{"formula": "beta-gallium dibromide", "xc": "r2SCAN+rVV10", "volume [Å³/atom]": 31}
{"formula": "ZrScCa2Sb4", "sg": "P2/m", "xc": "r2SCAN+rVV10", "elastic constant (C46) [GPa]": 20.6}
{"formula": "CuFe2Ge2", "sg": "Pmma", "xc": "DFT (r2SCAN)", "largest spin moment within a sphere [μB]": 2.37, "best other order less best altermagnet [meV per magnetic atom]": -238}
{"formula": "Cu10ScY", "sg": "Pmmm", "xc": "DFT (r2SCAN)", "remark": "metallic, and in good metals electrons carry most of the heat", "bulk over shear modulus": 2.51, "longitudinal sound speed [km/s]": 5.10, "transverse sound speed [km/s]": 2.60, "mean sound speed [km/s]": 2.91, "Debye temperature [K]": 359, "minimum lattice thermal conductivity [W/(m K)]": 0.98}
{"formula": "InCu3La3", "sg": "Cmcm", "xc": "DFT (r2SCAN)", "electrons per atom (filled shells, La 5d)": 2.3, "band centre from the Fermi level (filled shells, La 5d) [eV]": -1.77, "electrons per atom (filled shells, La 4f)": 0.1, "band centre from the Fermi level (filled shells, La 4f) [eV]": -1.43, "electrons per atom (filled shells, Cu 3d)": 9.7, "band centre from the Fermi level (filled shells, Cu 3d) [eV]": -3.18}
{"formula": "La6Bi2SbSe3", "sg": "C2/m", "xc": "r2SCAN+rVV10", "volume [Å³/atom]": 32}
{"formula": "RhTa2Ti", "sg": "P4mm", "xc": "DFT (r2SCAN)", "shear modulus [GPa]": 63.7, "Young's modulus [GPa]": 173, "Poisson ratio": 0.36, "density [g/cm³]": 12.9, "hydrostatic bulk modulus [GPa]": 201, "universal anisotropy index": 1.5}
{"formula": "Mg3Au4Zn", "sg": "P4/mmm", "xc": "DFT (r2SCAN)", "states at the Fermi level [per eV per atom]": 0.25}
{"formula": "Ca4NaF10", "sg": "C2/m", "xc": "DFT (r2SCAN)", "field gradient Vzz (Na) [×10²¹ V/m²]": -1.23, "field gradient's asymmetry (Na)": 0.96, "quadrupole coupling size (Na) [MHz]": 3.08, "highest NQR line (Na) [MHz]": 1.76}
{"formula": "GaHSe", "sg": "Cm", "xc": "r2SCAN+rVV10 shifted to the HSE06 gap", "refractive index at long wavelengths": 2.36, "electronic permittivity": 5.58, "refractive index at 589 nm": 2.51, "birefringence at long wavelengths": 0.142, "birefringence at 589 nm": 0.151, "Abbe number": 12}
{"formula": "Rh2RuYC", "sg": "P4/mmm", "xc": "DFT (r2SCAN)", "elastic constant (C11) [GPa]": 359, "elastic constant (C12) [GPa]": 135, "elastic constant (C13) [GPa]": 144, "elastic constant (C33) [GPa]": 404, "elastic constant (C44) [GPa]": 104, "elastic constant (C66) [GPa]": 54.7}
{"formula": "In5TlBr6", "sg": "C2/m", "xc": "r2SCAN+rVV10", "energy above hull [meV/atom]": 69, "cohesive energy [eV/atom]": 2.75, "density [g/cm³]": 4.93, "formation energy with spin-orbit coupling [eV/atom]": -0.686}
{"formula": "C16H11ClO2", "sg": "P-1", "xc": "r2SCAN+rVV10", "formation energy [eV/atom]": -0.1}
{"formula": "Ca6P2NBr3", "sg": "C2/m", "xc": "r2SCAN + spin-orbit coupling", "valence spin splitting [meV]": 0.00, "valence spin splitting coefficient α [eV Å]": 0.00, "conduction spin splitting [meV]": 0.00, "conduction spin splitting coefficient α [eV Å]": 0.00}
{"formula": "TbCrTeO6", "sg": "P-31c", "xc": "r2SCAN+U", "electron effective mass [m_e]": 0.94}
{"formula": "SnCu2Te4", "sg": "I-42m", "xc": "r2SCAN+rVV10", "band centre from the Fermi level (filled shells, Te 5s) [eV]": -11.25, "electrons per atom (filled shells, Te 5p)": 4.4, "band centre from the Fermi level (filled shells, Te 5p) [eV]": -2.75}
{"formula": "SnRhTi2", "sg": "P4/mmm", "xc": "DFT (r2SCAN)", "resistivity times mean free path along worst axis [×10⁻¹⁶ Ω m²]": 30.8}
{"formula": "Ce2Na2Br7", "sg": "Imm2", "xc": "hybrid DFT (HSE06)", "sizes of the largest moments within atomic spheres (Ce) [μB]": 1.19}
{"formula": "Al16Co3La4", "sg": "P4/mmm", "xc": "DFT (r2SCAN)", "computed band gap [eV]": 0.0}
{"formula": "PtRuScY", "sg": "F-43m", "xc": "DFT (r2SCAN)", "states at the Fermi level per eV per atom of its element (Y 4d)": 0.22, "states at the Fermi level per eV per atom of its element (Sc 3d)": 0.23, "states at the Fermi level per eV per atom of its element (Ru 4d)": 0.37, "states at the Fermi level per eV per atom of its element (Pt 5d)": 0.27}
{"formula": "Al3Pd2NiHf3", "sg": "P-62m", "xc": "DFT (r2SCAN)", "formation energy [eV/atom]": -0.7}
{"formula": "C15H10BBrF2N2", "sg": "P-1", "xc": "r2SCAN+rVV10", "electrons per atom (filled shells, C 2p)": 2.8, "band centre from the valence band top (filled shells, C 2p) [eV]": -4.97, "electrons per atom (filled shells, H 1s)": 0.7, "band centre from the valence band top (filled shells, H 1s) [eV]": -6.37, "electrons per atom (filled shells, B 2p)": 1.1, "band centre from the valence band top (filled shells, B 2p) [eV]": -6.91}
{"formula": "MgCa14Sr", "sg": "P4/mmm", "xc": "DFT (r2SCAN)", "states at the Fermi level [per eV per atom]": 1.11}
{"formula": "GaZn2PdSc4", "sg": "R-3m", "xc": "DFT (r2SCAN)", "resistivity times mean free path along worst axis [×10⁻¹⁶ Ω m²]": 15.8}